Simulation summary

Chlorine replacing carbon at the silicon-core 90° Shockley partial basal dislocation in silicon carbide (No. 186) (4H polytype, Burgers vector 1/3⟨1-100⟩, line along ⟨11-20⟩, glide plane (0001), core structure: glide set, with the double-period reconstruction, one defect per 12.3 Å of line) was studied in r2SCAN meta-GGA (remark: this method missed its lab check in Si), where its binding energy to the dislocation in charge state +3 (positive = attractive) equals 1.51 eV, its binding energy to the dislocation in charge state +2 (positive = attractive) equals 1.53 eV, its binding energy to the dislocation in charge state +1 (positive = attractive) equals 1.60 eV, its binding energy to the dislocation in charge state 0 (positive = attractive) equals 1.70 eV and its binding energy to the dislocation in charge state -1 (positive = attractive) equals 1.85 eV.

W interstitial at the perfect screw (0°) dislocation in silicon (No. 227) (Burgers vector 1/2⟨110⟩, line along ⟨110⟩, core structure: glide set, reconstructed with a double period, one defect per 15.4 Å of line) was studied in r2SCAN meta-GGA (remark: this method missed its lab check), where its binding energy to the dislocation in charge state 0 (positive = attractive) equals 0.92 eV.

Within r2SCAN meta-GGA, Mg_Ga at the As core of the vacancy-type Frank partial in gallium arsenide (No. 216) (b = 1/3⟨111⟩, line direction ⟨110⟩, stacking fault on (111), lowest-energy core structure found, one defect per 16.0 Å of dislocation line) (remark: this method missed its lab check in Si; includes the potential of a charged line, which depends on the cell) is found to have a segregation energy to the dislocation with E<sub>F</sub> at VBM + 0.09 eV, sign chosen so that positive means attraction of 1.54 eV and a segregation energy to the dislocation with E<sub>F</sub> at VBM + 0.85 eV, sign chosen so that positive means attraction of 0.88 eV.